YScPd4Sn2 [R-3m] / hybrid DFT (HSE06) (remark: doubtful: it includes the strain energy of another functional's geometry) / heat of formation -1.1 eV per atom
Sc4Ni2GaGe4 [C2/m], (110) surface, 3.8 Å film / SevenNet-0 (machine-learned potential) / surface energy per unit area 1.4 J/m2
Sc3HfCu2 [P4mm], (110) surface, 4.5 Å film / MGGAC / work function 3.4 eV
Sr2Zr3O8 [C2/m] / LAK (remark: doubtful: it includes the strain energy of another functional's geometry) / heat of formation -3.6 eV per atom
Hf3TaS2Se6 [P2/m], sheet, 2 layers / rev-vdW-DF2 / work function 5.1 eV
Pt3In2 [P63/mmc], sodium-on-indium substitution (site 2 of 3), 1 in 16 / DFT (r2SCAN) (remark: doubtful) / substitutional energy 1.6 eV
WV2O6 [P42/mnm], aluminum-on-vanadium substitution, 1 in 8 / HSE03 / total magnetic moment per cell 14 μ_B / maximum site-projected spin moment 1.630 μ_B
Ag7Al [I4/mmm] / HSEsol / density of electronic states g(E) within roughly 0.2 eV on either side of the Fermi level 0.233 states/eV per atom
TaNb3Pt12 [Fmm2] / r2SCAN+D3(BJ) (remark: doubtful: it includes the strain energy of another functional's geometry) / mixing enthalpy with respect to Pmmn TaPt3 and Pmmn NbPt3 -0.131 meV per atom
U2BiN2 [I4/mmm], (101) surface, 7.4 Å film / DFT (LDA) (remark: doubtful: it includes the strain energy of another functional's geometry) / surface energy per unit area 1.5 J/m2
TiPtTe4 [P-3m1], neutral tellurium vacancy (next to 3 Pt), 24-atom cell / DFT-PBEsol / density of electronic states g(E) within roughly 0.4 eV on either side of the Fermi level 0.566 states/eV per atom
Fe4Pt2Pd3 [C2/m], (100) surface, 8.0 Å film / hybrid DFT (HSE06) / theoretical energy gap 0.0 eV